DFT results

Crystal  Space group  System  Theory  Result
trigonal LaIrPoO₆  P312  -  HSE06 hybrid DFT  calculated density 8.092 g/cm³; mean nearest-neighbour distance 2.063 Å; a 5.426 Å; c 5.120 Å; mean Ir-site bond distance (CN = 6) 2.002 Å
hydrogen bromide phase III  -  at 1.5 GPa  r2SCAN+D3(BJ)  lowest zone-centre optic mode frequency (negative when imaginary) 60.35 cm⁻¹
tetragonal TaNiAl₂  P4/mmm  -  mBEEF  E_f -0.53 eV per atom
monoclinic BiSb₃Se₆  Pm  -  PET-OMAD-S+D3(BJ) (machine-learned potential)  volume 25.3 Å³/atom